A sheet of CdAt2 in P-3m1 (3 layers) was studied in HSE06+D3, where its computed smallest direct gap equals 2.443 eV. Neutral interstitial C in orthorhombic Ti₄ZnN₂ in Cmcm, #63 (42-atom supercell) was studied in HISS, where its density of states within about 0.4 eV of the Fermi level equals 0.292 states/eV per atom. α-Rb₂Te(110) surface in Pnma, #62 (film thickness 9.4 Å) was studied in HSE12s+SOC, where its computed smallest direct gap equals 2.018 eV. Within r2SCAN meta-GGA, tetragonal NdRu₂Ge₂(100) surface in I4/mmm, #139 (film thickness 6.3 Å) is found to have a density of states within about 0.2 eV of the Fermi level of 0.668 states/eV per atom. Neutral antisite Al on the Ti sublattice in monoclinic Hf₄Ti₂Al₃C₃ in C2/c, #15 (24-site supercell, all Δμ = 0 relative to the elemental phases) was studied in vdW-DF3-opt1 (remark: doubtful: it includes the strain energy of another functional's geometry), where its formation energy equals 2.11 eV. hexagonal Ti₄GeC₂Bi(11-20) surface in P-6m2, #187 (film thickness 7.9 Å) was studied in DFT (PBEsol), where its work function equals 3.84 eV. Within WC, rhombohedral LuLaO₂(11-20) surface in R-3m, #166 (film thickness 5.1 Å) is found to have a density of states within about 0.2 eV of the Fermi level of 0.576 states/eV per atom. Within DFT (PBEsol), a neutral Ca monovacancy (next to 4 Ca and 12 Pd) in triclinic Ca₃MgPd₈ in P1, #1 (36-atom supercell) is found to have a density of states within about 0.4 eV of the Fermi level of 0.534 states/eV per atom. Within r2SCAN meta-GGA, trigonal NiAgCu₄(10-10) surface in P-3m1, #164 (film thickness 9.0 Å) is found to have a density of states within about 0.2 eV of the Fermi level of 0.469 states/eV per atom and a spin polarisation near the Fermi level of -31.25 %. The (100) surface of Ca2Pd2Cu in Immm (6.4 Å film) was studied in HSE06 hybrid DFT, where its work function equals 3.27 eV. Within r2SCAN+D3(BJ), Hg substituting for Al in H6AlO4I in C2/c (1 in 4) is found to have a net spin moment of the cell of 1 μB and a largest spin moment on one atom of 0.212 μB. A neutral Mg monovacancy (next to 1 Cu, 2 Ir, 5 La and 4 Mg) in orthorhombic Mg₄La₂IrCu in Amm2, #38 (24-atom supercell) was studied in DFT (PBEsol), where its density of states within about 0.4 eV of the Fermi level equals 0.648 states/eV per atom.